Calculated properties

Within DFT (r2SCAN), orthorhombic Cs2O3(ClO4) in Imm2 is found to have a volumetric mass density of 3.56 g/cm³, a decomposition energy ΔEd (compound minus competing phases) of 49 meV/atom and a cohesive energy Ec of 2.97 eV per atom.

NiPd2O3 in P4/mmm was studied in r2SCAN+U, where its ΔEf equals -0.5 eV per atom.

orthorhombic KNaCu2O4 in Pmmn was studied in r2SCAN+rVV10, where its ΔEf equals -1.2 eV per atom.

orthorhombic WCS in Pmmn was studied in r2SCAN+rVV10, where its V/N equals 16 A^3/atom.

In the lab, FeF3 (R-3c) shows a density of 3.52 g/cm³ (293 K). Within r2SCAN+U, hexagonal FeF3 in P6_322 is found to have a volumetric mass density of 3.98 g/cm³ and a decomposition energy ΔEd (compound minus competing phases) of 18 meV/atom.

hexagonal LuCuSi in P6_3/mmc was studied in DFT-PBE, where its ΔEf equals -0.6 eV per atom.

Experimentally, LiGaTe2 (I-42d) has a band gap of 2.31 eV (chalcopyrite). Within hybrid DFT (HSE06), chalcopyrite LiGaTe2 in I-42d is found to have a computed smallest direct band-gap energy Eg,dir of 2.63 eV.

Within DFT (r2SCAN), orthorhombic Ba2AgO3Br in Cmcm is found to have a net magnetic moment μ of 0.0 μB per atom.

hexagonal NaHgSb in P6_3/mmc was studied in HSEsol, where its volumetric mass density equals 6.72 g/cm³ and its decomposition energy ΔEd (compound minus competing phases) equals 52 meV/atom.

CuNi3O4 in Pm-3m was studied in DFT (r2SCAN), where its V/N equals 9 A^3/atom.

Within DFT-PBE, Nb5Ni4As4 in I4/m is found to have a net magnetic moment μ of 0.0 μB per atom.

Within DFT (r2SCAN), orthorhombic HfFe6Be6 in Immm is found to have a volumetric mass density of 6.92 g/cm³, a decomposition energy ΔEd (compound minus competing phases) of 75 meV/atom, a cohesive energy Ec of 4.54 eV per atom and an electronic density of states at the Fermi level N(EF) of 0.43 per eV per atom.

Within DFT (r2SCAN), Hf3TaC4 in R-3m is found to have a V/N of 12 A^3/atom.

Within DFT (r2SCAN), orthorhombic PaFe in Cmcm is found to have a modulus of elasticity in shear of 26 GPa and a Young's modulus E of 74 GPa.

TaSe2 in Imm2 was studied in DFT-PBE, where its net magnetic moment μ equals 0.0 μB per atom.

Within DFT (r2SCAN), orthorhombic LaBiO3 in Pnma is found to have a computed energy gap of 2.9 eV.

Within DFT (r2SCAN), orthorhombic KScF4 in Cmcm is found to have a modulus of elasticity in shear of 23 GPa and a Young's modulus E of 58 GPa.

monoclinic Cs2Rh2Sn3O10 in C2/m was studied in DFT (r2SCAN), where its modulus of elasticity in shear equals 54 GPa and its Young's modulus E equals 142 GPa.

Within r2SCAN+rVV10, orthorhombic ReI2Cl2 in Fdd2 is found to have a volumetric mass density of 5.73 g/cm³, a decomposition energy ΔEd (compound minus competing phases) of 95 meV/atom and a cohesive energy Ec of 3.12 eV per atom.

Within r2SCAN+rVV10, K4PdP2Cl2 in Ima2 is found to have a ΔEf of -1.3 eV per atom.

Within DFT (r2SCAN), hexagonal La2Hg3Zn in P6/mmm is found to have a V/N of 26 A^3/atom.

trigonal Zr2OSe3 in P-3m1 was studied in r2SCAN+rVV10, where its ΔEf equals -2.1 eV per atom.

cubic NbNiSn in F-43m was studied in DFT (r2SCAN), where its V/N equals 18 A^3/atom.

hexagonal Mn3SeS2 in P-62m was studied in r2SCAN+rVV10, where its maximum atomic magnetic moment μ_max equals 4.22 μB, its μ_0M_s equals 0.00 T and its magnetic energy difference ΔE = E_other − EFM (lowest-energy other order) equals -220 meV per magnetic atom.